Calculated properties

With transition-state theory on r²SCAN+rVV10, we obtain for the ligand transfer F* + Hacac → acac* + HF, which hands acac to a top Ga atom (originally bonded to 3 N and 3 F) on GaN(0001) with F at three quarters of a monolayer relative to the top Ga layer (surface area of 1.40 nm² per cell) (remark: this method missed its lab check on barriers; a higher saddle may lie on the way; other bonds change too; the barrier may be largely the molecule's release from another site; the polar slab has an unscreened field; the products lie above the transition state) a log10 of the rate constant of crossing the barrier in s⁻¹ (from the adsorbed state, 150 °C) of 8.0, a log10 of the rate constant of crossing the barrier in s⁻¹ (from the adsorbed state, 250 °C) of 8.9 and a log10 of the rate constant of crossing the barrier in s⁻¹ (from the adsorbed state, 350 °C) of 9.5.

Calculations on the product complex of the vapor-phase ligand redistribution NbF5 + GeH4 → NbHF4 + GeH3F (singlet spin state) with ωB97X-D3(BJ) yield a Nb-F distance (bond that the reaction breaks) of 2.30 Å, a Nb-F Mayer bond order (bond that the reaction breaks) of 0.21, a Ge-H distance (bond that the reaction breaks) of 4.08 Å, a Ge-H Mayer bond order (bond that the reaction breaks) of 0.00, a Nb-H distance (bond that the reaction forms) of 1.73 Å and a Nb-H Mayer bond order (bond that the reaction forms) of 0.96.

Calculations on Sb on B's site at the coherent twin boundary on (111) in BP (space group F-43m) (a rotation twin, charge 0) with HSE06 on r²SCAN geometries (VASP) (remark: not checked against measurements; a lower structure may be missing) yield a segregation energy (on the site nearest the fault plane, negative if bound) of 0.136 eV and a segregation energy (on the lowest site near the fault, negative if bound) of -0.223 eV.

With HSE06 on r²SCAN+rVV10 geometries, we obtain for polar orthorhombic (Pca21) HfO2 with La on 6.25% of the cation sites and compensating vacancies on 1.56% of the O sites (clamped to the polar phase's (001) plane at +3% biaxial strain, in its own lowest orientation, one quasi-random Hf30La2O63 cell) (remark: not checked against measurements) a calculated band gap (counting any defect levels) of 5.15 eV.

With r²SCAN on HSE06 geometries, we obtain for the vacancy-yttrium pair (V_{O}–Y_{La}) in hexagonal La2O3 (charge -1, spin 1/2, on the O site with 6 La at a mean 2.73 Å, about C1 symmetry, nucleus: Y with 6 O at 2.22 to 3.05 Å, part of the defect, 5.19 Å from the atom with the most spin) (remark: this charge is never the stable one; the defect's images may have set the spin's place; the isotropic part lacks core polarization) an isotropic ⁸⁹Y hyperfine coupling a of -0.80 MHz and an axial ⁸⁹Y hyperfine coupling b (A∥ = a + 2b) of -0.95 MHz.

Calculations on a perovskite (BaTiO3)_8 cell with La occupying 1 and Na occupying 1 of the Ba positions (minimum-energy arrangement among those tried, cell and ions relaxed to zero stress, Cm, pseudocubic directions a ≤ b ≤ c, single-domain state, fixed cell, 0 K) with r²SCAN+rVV10 with PBEsol's Born charges and ε∞ (remark: this method missed its lab check; seems to include a switch that may be irreversible; the cell is polar, so this may be a frozen ferroelectric's response; its force constants are noisier than usual) yield a polarization induced by 1 MV/cm (along a, in the softer sense) of 37.36 μC/cm² and an energy density stored at 1 MV/cm (along a, in the softer sense) of 4.71 J/cm³.

With HSE06 on r²SCAN geometries, we obtain for a Zn atom (bonded to 4 O at 1.87 to 2.03 Å) in amorphous In-Ga-Zn oxide (In:Ga:Zn = 3:2:1) (defect-free, quenched sample 5) (remark: such values missed their lab check; a learned potential made the glass) a quadrupole coupling C_Q of ⁶⁷Zn of 22.5 MHz.

Calculations on a Br atom (in AlBr; bonded to Al) of the adsorbed product of the step O-H* + O-AlBr2* → (O)2AlBr* + HBr (earlier: AlBr3 monomer binds at O-H and loses Br as HBr) on hydroxylated α-Al2O3(0001), with 15.3 bridging OH per nm² (coverage 0.73 per nm²) with HSE06 ΔSCF on r²SCAN+rVV10 geometries (remark: not checked against measurements; the product may have lower forms) yield a core-level Br 3d5/2 binding-energy shift (relative to Br bonded to Al in gaseous AlBr3) of -3.21 eV.

With RPBE on rescaled r²SCAN geometries, we obtain for a bromine interstitial defect in VSi2 (space group #180) (host Si forced off its site and replaced there by Br, exposed to 1 bar HBr + 1 bar H2, compound formation suppressed) (remark: not checked against measurements; the lowest interstitial has a host atom off its site, which may take a high barrier to reach; in the undisturbed crystal it would dissolve less, bind to vacancies much more strongly and perhaps move faster) a log10 of the solubility in Br atoms per host atom (100 °C) of -118.8, a log10 of the solubility in Br atoms per host atom (400 °C) of -68.1 and a log10 of the solubility in Br atoms per host atom (800 °C) of -44.6.

With r²SCAN+rVV10, we obtain for EtSH adsorbed on AlN(0001), with three F for every four top Al atoms (coverage 1.00 per nm², intact) (remark: the slab has an unscreened polarization field; a bond of the surface opens) a deformation energy of the surface of 1.08 eV, a deformation energy of the adsorbate of 0.24 eV, an interaction energy of the deformed adsorbate and surface of -3.46 eV and a nonlocal dispersion term of the adsorption energy of -0.35 eV.

With transition-state theory on r²SCAN+rVV10, we obtain for an isolated In adatom at the A step of stepped Os(0001) (square microfacet) (remark: this method missed its lab check on barriers) a rate per path of hopping along the step's foot (25 °C) of 12000 s⁻¹, a rate per path of hopping along the step's foot (100 °C) of 550000 s⁻¹, a rate per path of hopping along the step's foot (250 °C) of 4.6e+07 s⁻¹ and a rate per path of hopping along the step's foot (400 °C) of 5.3e+08 s⁻¹.

Calculations on the reaction Ni(cyclo[CCHCHCHCH])(CH2CHCH2)* → Ni(CH2CHCH2)* + cyclo[CCHCHCHCH]* on Ni/Si-terminated NiSi(010) (axes b < a < c) with r²SCAN+rVV10//rev-vdW-DF2 (remark: this method puts whole depositions too far uphill; an adsorbate's ring lies on the surface, and has nearly left its metal) yield a reaction energy (each species adsorbed separately) of -0.87 eV.

With optB88-vdW//rev-vdW-DF2, we obtain for the reaction H2* → 2 H* on Ir(211) precovered with 2.2 (Cp) per nm² (1.82 nm² cell) (remark: the same calculation in rev-vdW-DF2 missed its lab check on clean surfaces' barriers; the saddle is mainly another motion than the bond's breaking) a reverse activation barrier from the separately adsorbed products of 1.12 eV.

Calculations on V substituted at the Ni position in non-crystalline Ni50Zr50 (averaged over sites) with PBEsol on r²SCAN geometries (remark: not checked against measurements; a learned potential made the glass; only 2 sites gave a value) yield a substitution energy (against bulk V and bulk Ni) of 1.59 eV.

With ωB97X-D3(BJ), we obtain for the gas-phase protolysis W((CH3)3CN)2(N(CH3)2)2 + N2H4 → W((CH3)3CN)2(N(CH3)2)(NH2NH) + HN(CH3)2 a W-N distance (new bond in the first product) of 1.97 Å, a W-N Mayer bond order (new bond in the first product) of 1.19, a Hirshfeld charge on the W in the first product of 0.64 e, a H-N distance (new bond in the second product) of 1.01 Å and a H-N Mayer bond order (new bond in the second product) of 0.98.

With r²SCAN+rVV10, we obtain for the etch step (*N)2SiF2 + HF(g) + H2O(g) → (*N)SiF3 + *NH + H2O(g) (HF breaking the Si-N back bond, with H2O as the proton's relay; once the site has reacted with 1 HF; the site also has a dative bond to *NH2) on OH/NH-terminated β-Si3N4(0001) (6.0 OH/nm², 6.0 NH/nm²) (simulation cell of 1.50 nm²) (remark: the surface is metastable, as it has a lower form) a zero-point correction to the co-adsorption energy of both molecules before reaction of 0.19 eV and a zero-point correction to the reaction energy (from the separated reactants to the separated products) of 0.13 eV.

With harmonic transition-state theory on optB88-vdW//rev-vdW-DF2, we obtain for the reaction Ti(N(CH3)2)4* → Ti(CH3NCH2)(N(CH3)2)3* + H* on Si-terminated C54-TiSi2(111) precovered with 8.8 Si per nm² (in-plane cell area 1.82 nm²) (remark: the same calculation in rev-vdW-DF2 missed its lab check on clean surfaces' barriers; the search may have missed a lower arrangement of the layer; may be too fast, as any rise to the separated fragments isn't counted) a log10 of the forward rate constant in s⁻¹ (200 °C) of 2.3, a log10 of the forward rate constant in s⁻¹ (300 °C) of 4.2, a log10 of the forward rate constant in s⁻¹ (400 °C) of 5.5 and a log10 of the reaction probability per collision from the gas (300 °C) of -1.4.

Calculations on Mg on Ga's site next to Si on Ga's site in beta-Ga2O3 (space group C2/m) (charge +1, spin 1/2, on the Ga site with 4 O at a mean 1.84 Å and the Ga site with 6 O at a mean 2.00 Å, about C1 symmetry, nucleus: Ga with 4 O at 1.83 to 1.87 Å, 4.36 Å from the atom with the most spin) with HSE06 hybrid DFT (remark: the isotropic part lacks core polarization) yield a principal ⁶⁹Ga hyperfine value (smallest in size) of -3.05 MHz, a principal ⁶⁹Ga hyperfine value (middle in size) of -6.94 MHz and a principal ⁶⁹Ga hyperfine value (largest in size) of -7.36 MHz.

With r²SCAN+rVV10, we obtain for the reaction Al-O + HCl → Al-Cl + H-O of one molecule with one Al-O bond in amorphous Zr2Al2O7 (lowest found in a search over such bonds) (remark: this method missed its lab check on reaction energies; a learned potential made the glass; the search is unsure in glasses with a metal; the attacked bond doesn't fully break) a reaction energy (from the free gas and the empty glass, negative if favourable) of -0.12 eV.

Calculations on one Br atom on free-standing monolayer h-BN with a four-atom hole (one N and its three neighbours) whose 6 rim atoms each carry one H (at the transition state for passing through) with r²SCAN+rVV10 yield a harmonic wavenumber of the guest with the sheet held still (highest mode) of 180 cm-1 and a harmonic wavenumber of the guest with the sheet held still (2nd highest mode) of 162 cm-1.

With r²SCAN on HSE06 geometries, we obtain for the gallium-chlorine pair (Ga_{Si}–Cl_{C}) in 4H-SiC (4H polytype, charge -1, spin 1/2, on the hexagonal site of C and the hexagonal site of Si, about C1 symmetry, nucleus: Ga with 3 C at 1.93 to 1.94 Å and 1 Cl at 2.32 Å, part of the defect, 3.83 Å from the atom with the most spin) a quadrupole coupling eQVzz/h of ⁶⁹Ga of 94.5 MHz and a net spin on the atom (in its Voronoi cell) of 0.000 electrons.

With HSE06 ΔSCF on r²SCAN+rVV10 geometries, we obtain for an N atom (bonded to 2 C and Si, and to Hf of the surface) of intact adsorbed SiH3(NEt2) on a-HfO2 with OH coverage of 6.7 nm⁻² (areal coverage of 0.84 per square nanometer) (remark: its lab check passed, but had no case like this; one small patch, and a learned potential made the glass) a core-level N 1s binding energy (from the vacuum level of the adsorbate-free surface, calibrated to one measured line) of 403.61 eV.

With optB88-vdW//rev-vdW-DF2, we obtain for the reaction SiCl2* → SiCl* + Cl* on Si-terminated Mo3Si(110) precovered with 4.4 Cl per nm² (1.35 nm² cell) (remark: the same calculation in rev-vdW-DF2 missed its lab check on clean surfaces' barriers; any barrier to entering the layer is left out) an energy of the transition state relative to the gas-phase reactant of -2.02 eV.

With r²SCAN+rVV10, we obtain for rock salt ZnO with Na on 4.17% of the cation sites and B on 4.17% of the cation sites (stress-free, one quasi-random Zn44Na2B2O48 cell) (remark: this method missed its lab check) an energy relative to the wurtzite phase of 149.0 meV per formula unit.

Calculations on the reactant complex of the gas-phase protolysis AlH(CH3)2 + CH3CH(CH3)OH → AlH(CH3CH(CH3)O)(CH3) + CH4 (singlet) with ωB97X-D3(BJ) yield a H-C distance (bond that the reaction forms) of 2.72 Å and a H-C Mayer bond order (bond that the reaction forms) of 0.00.

With rev-vdW-DF2, we obtain for the band of the bend of OH bonded to Si (mixed with the Si-O stretch of OH bonded to Si; the lower in wavenumber of 2 such; one mode per cell) at the reacting site before the step Hf-O-H* + AlMe3 → Hf-O-AlMe2* + CH4 (earlier: HfCl4 binds at O-H and loses Cl as HCl, then H2O replaces the grafted group's Cl with OH, releasing HCl (three times)) on SiO2(101) (α-cristobalite, 4.9 single silanols/nm²) (in-plane cell area of 1.6 nm²) (remark: not checked against measurements) an infrared intensity (per cell, field normal to the surface) of 3.5 km/mol.

With r2SCAN meta-GGA, we obtain for vacancy-mediated iridium diffusion in Ag (space group #225) (Ag-site substitutional–vacancy pair, vacancy also on the Ag site) (remark: this method missed its lab check on differences between solutes) an activation energy of diffusion with equilibrium vacancies of 2.29 eV and an activation energy of diffusion at a fixed vacancy concentration of 1.45 eV.

Calculations on an O atom (neighbours Ga at 1.93 Å (which has 4 O), Ga at 1.96 Å (3 O), Ga at 2.05 Å (4 O), In at 2.31 Å (5 O); 3.44 Å from the defect) at an O vacancy holding one H (charge 0; as H on metal; the missing O was bonded to 2 In and 2 Ga; nearest metals Ga at 1.7 Å, Ga at 2.3 Å, In at 2.4 Å, In at 2.6 Å and Ga at 3.6 Å) in amorphous In-Ga oxide (In:Ga = 1:2) with r2SCAN meta-GGA (remark: a learned potential made the glass; it may ionize in a larger cell; this form is never the stable one in HSE06) yield a net s spin on the atom (in its PAW sphere) of 0.009 electrons and a net p spin on the atom (in its PAW sphere) of 0.043 electrons.

With r²SCAN with HSE06 band edges, we obtain for Sr on Nb's site in ferroelectric LiNbO3 (space group R3c) (in the growth that favours it most, with chemical potentials relative to the elements of -6.12 eV for Sr and -7.72 eV for Nb) (remark: not converged with the cell's size; not checked against measurements) a formation energy with Fermi level at valence band top (charge +3) of 1.41 eV, a formation energy with Fermi level at valence band top (charge +2) of 3.06 eV, a formation energy with Fermi level at valence band top (charge +1) of 4.24 eV, a formation energy with Fermi level at valence band top (charge 0) of 6.13 eV, a formation energy with Fermi level at valence band top (charge -1) of 7.53 eV and a formation energy with Fermi level at valence band top (charge -3) of 11.31 eV.

Calculations on a C atom (bonded to 3 H and Al; C-Al 1.98 Å) of intact adsorbed AlMe2(OiPr) on ZrO2(-111) (monoclinic, hydroxylated, bridging OH at 4.5 nm⁻²) (areal coverage of 0.75 per square nanometer) with HSE06 ΔSCF on r²SCAN+rVV10 geometries (remark: its lab check passed, but had no case like this; a bond of the surface opens) yield a core-level C 1s binding energy (from the vacuum level of the adsorbate-free surface, calibrated to one measured line) of 287.95 eV.

With PBE0-D3(BJ)/SMD//B3LYP-D4, we obtain for the cleavage of the Si–O bond by aqueous H2F3⁻ in the SiF3-OSiH3 cluster model of SiO2 (with 3 extra explicit water molecules and 1 M etchant, via an associative route) (remark: this method missed its lab check) a Gibbs energy of the second transition state relative to the separated reactants (Si-F forms and 4 H transfers, 25 °C) of 16.9 kJ/mol, a Gibbs energy of the second intermediate relative to the separated reactants (adduct, 25 °C) of -26.1 kJ/mol and a Gibbs energy of the third transition state relative to the separated reactants (Si-O breaks, 25 °C) of -6.4 kJ/mol.

With GGA-PBEsol, we obtain for an isolated Pt adatom on strained Rh(111) (in-plane εxx = εyy = −1.5%) a distance to the nearest Rh atom (at the easiest hop's saddle) of 2.46 Å, a height above the clean surface's outermost atom (at the easiest hop's saddle) of 2.02 Å, a Bader charge (at the easiest hop's saddle) of -0.21 e and a magnitude of its Hirshfeld spin moment (at the easiest hop's saddle) of 0.00 μB.